Computed values

crystal  space group  theory  remark  ε(0)
intermetallic MgNbOsAl  #216  DFT (PBEsol)  doubtful  53